Formula & Space group & System & Method & Surface energy γ [J/m²] \\
\hline
MgHg2 & P6222, no. 180 & (11-21) face & r2SCAN meta-GGA & 0.51 \\